Simulation summary

## orthorhombic HfSi [Pnma], missing Si atom
PBEsol + transition-state theory with r2SCAN vibrations results
remark: the same calculation in r2SCAN missed its lab check on diffusion in compounds
log10 Dd ∥ a (defect diffusivity in cm²/s, T = 300 °C): -31.6

## orthorhombic HfSi2 [Cmcm], Si–vacancy pair on the Hf sublattice
r2SCAN + transition-state theory with r2SCAN vibrations results
remark: this method missed its lab check on diffusion in compounds; a lower path may exist
log10 Dd ∥ a (defect diffusivity in cm²/s, T = 300 °C): -31.2

## orthorhombic LuSi [Cmcm], Lu–Si vacancy pair
r2SCAN + transition-state theory with r2SCAN vibrations results
remark: this method missed its lab check on diffusion in compounds; a lower path may exist
lg D of the migrating defect in the [010] direction (b axis), D in cm² s⁻¹, 300 °C: -18.6

## tetragonal Al3Nb [I4/mmm], Nb–vacancy pair on the Al sublattice, D022 structure
RPBE + transition-state theory with r2SCAN vibrations results
remark: the same calculation in r2SCAN missed its lab check on diffusion in compounds; uses lower magnetic states in which it wasn't relaxed
log10 Dd ∥ c (defect diffusivity in cm²/s, T = 300 °C): -15.4

## the Lu adatom on Al/Lu-terminated L12 Al3Lu(111), ideal cut
r2SCAN + transition-state theory with r2SCAN vibrations results
remark: this method missed its lab check on pure metals' adatoms; this ideal face wouldn't be stable in equilibrium
log₁₀(Dd / cm² s⁻¹) at 300 °C: -6.6
decimal logarithm of the thickness-weighted surface mass diffusivity δD in cm³/s at 100 °C in the stoichiometric crystal: -36.3
decimal logarithm of the thickness-weighted surface mass diffusivity δD in cm³/s at 300 °C in the stoichiometric crystal: -27.0
decimal logarithm of the thickness-weighted surface mass diffusivity δD in cm³/s at 400 °C in the stoichiometric crystal: -24.4

## Y vacancy on Al-terminated D019 Al3Y(10-11), ideal cut, lowest-energy termination
RPBE + transition-state theory with r2SCAN vibrations results
remark: the same calculation in r2SCAN missed its lab check on pure metals' adatoms; its lowest form is Al vacancy plus Al on Y's site; a lower path may exist; may not be converged with the cell's size; this ideal face wouldn't be stable in equilibrium; an unusually large prefactor, for which the harmonic approximation is untested
log10 of the defect diffusion coefficient along [010] in cm²/s at 300 °C: -23.4
log10 of the surface diffusion coefficient for mass transport times layer thickness, δD_s in cm³/s, at 100 °C along [010] for the stoichiometric crystal: -49.6
log10 of the surface diffusion coefficient for mass transport times layer thickness, δD_s in cm³/s, at 300 °C along [010] for the stoichiometric crystal: -34.5
log10 of the surface diffusion coefficient for mass transport times layer thickness, δD_s in cm³/s, at 400 °C along [010] for the stoichiometric crystal: -30.3

## Al-site vacancy at the Al/Cu-terminated (100) facet of CuAl (C2/m), ideal cut, lowest-energy termination, cell with β = 125°
r2SCAN + transition-state theory with r2SCAN vibrations results
remark: this method missed its lab check on pure metals' adatoms; its lowest form is Al vacancy plus Cu vacancy plus Cu adatom; this ideal face wouldn't be stable in equilibrium
log10 of the defect diffusion coefficient along [0-10] in cm²/s at 300 °C: -10.1
log10 of the surface diffusion coefficient for mass transport times layer thickness, δD_s in cm³/s, at 100 °C along [0-10] for the stoichiometric crystal: -32.4
log10 of the surface diffusion coefficient for mass transport times layer thickness, δD_s in cm³/s, at 300 °C along [0-10] for the stoichiometric crystal: -24.3
log10 of the surface diffusion coefficient for mass transport times layer thickness, δD_s in cm³/s, at 400 °C along [0-10] for the stoichiometric crystal: -22.1

## monoclinic Al8Mo3 [C2/m], Al–vacancy pair on the Mo sublattice, cell with β = 101°
PBEsol + transition-state theory with r2SCAN vibrations results
remark: the same calculation in r2SCAN missed its lab check on diffusion in compounds; a lower path may exist; an unusually large prefactor, for which the harmonic approximation is untested
log10 Dd ∥ a (defect diffusivity in cm²/s, T = 300 °C): -45.3

## Al adatom on Al-terminated D023 Al3Zr(112), ideal cut, lowest-energy termination
r2SCAN + transition-state theory with r2SCAN vibrations results
remark: this method missed its lab check on pure metals' adatoms; may include the magnetism of the slab's underside
log10 of the in-plane defect diffusivity perpendicular to [-110] in cm²/s at 300 °C: -11.7
log10 [δ_sD_s (cm³/s)] across [-110], 100 °C, stoichiometric compound: -32.1
log10 [δ_sD_s (cm³/s)] across [-110], 300 °C, stoichiometric compound: -23.9
log10 [δ_sD_s (cm³/s)] across [-110], 400 °C, stoichiometric compound: -21.7

## single Si vacancy at the mixed Ca/Si-terminated CaSi(001) surface (CrB type), ideal cut
RPBE + transition-state theory with r2SCAN vibrations results
remark: the same calculation in r2SCAN missed its lab check on pure metals' adatoms; may not be converged with the cell's size; this ideal face wouldn't be stable in equilibrium
log10 of the defect diffusion coefficient along [100] in cm²/s at 300 °C: -15.1

## the Al vacancy on Al-terminated CsCl-type RhAl(210), ideal cut, lowest-energy termination
RPBE + transition-state theory with r2SCAN vibrations results
remark: the same calculation in r2SCAN missed its lab check on pure metals' adatoms
log10 of the in-plane defect diffusivity perpendicular to [001] in cm²/s at 300 °C: -18.9
log10 [δ_sD_s (cm³/s)] across [001], 100 °C, stoichiometric compound: -39.9
log10 [δ_sD_s (cm³/s)] across [001], 300 °C, stoichiometric compound: -28.8
log10 [δ_sD_s (cm³/s)] across [001], 400 °C, stoichiometric compound: -25.8

## orthorhombic Si2Ti [Fddd], Ti interstitial, with a the shortest axis and c the longest
RPBE + transition-state theory with r2SCAN vibrations results
remark: the same calculation in r2SCAN missed its lab check on diffusion in compounds
log10 Dd ∥ c (defect diffusivity in cm²/s, T = 300 °C): -9.2